HSE06-D3//r2SCAN+rVV10 predicts that OH on amorphous SiO₂ with 4.1 Si-CH₃ groups/nm² (coverage 0.69 per nm², intact) (remark: not checked against measurements; one small patch, and a learned potential made the glass; at best metastable, as a reacted form is lower in r2SCAN+rVV10; a bond of the surface opens) has an adsorption energy (negative if bound) of -1.35 eV.

HSE06-D3//r2SCAN+rVV10 predicts that SiH3(NEt2) adsorbed on Si(100)-(2×1), with one H on each dimer atom (coverage 0.85 per nm², intact) (remark: not checked against measurements) has an adsorption energy (negative if bound) of -0.59 eV.

rev-vdW-DF2//r2SCAN+rVV10 gives ZnEt2 adsorbed on hydroxylated monoclinic HfO2(001), with 7.6 bridging OH per nm² (coverage 0.95 per nm², intact) (remark: not checked against measurements) an adsorption energy (negative if bound) of -0.80 eV.

rev-vdW-DF2//r2SCAN+rVV10 predicts that fluorinated α-Al₂O₃(0001) (15.3 bridging F/nm²) with adsorbed COS (coverage 0.73 per nm², intact) (remark: not checked against measurements) has an adsorption energy (negative if bound) of -0.17 eV.

RPBE gives SiH₃Cl on unpassivated, bare Mo(110) (coverage 0.89 per nm², intact) (remark: the same calculation in r2SCAN+rVV10 missed its lab check; at best metastable, as a reacted form is lower in r2SCAN+rVV10) an adsorption energy (negative if bound) of -1.87 eV.

rev-vdW-DF2 predicts that MoO₂Cl(ads) on Si-terminated t-MoSi₂(112) (O precoverage = 12.1 nm⁻²) (1.24 nm² cell) (remark: this method missed its lab check on clean surfaces; the surface itself rearranges; the layer rearranges into a higher form than its reference, and a lower one may exist; the layer has a lower arrangement that the search missed; may include a further rebuilding of the surface) has an adsorption energy (negative if bound) of -2.00 eV and a change in adsorption energy from the clean surface (positive if weaker) of 2.80 eV.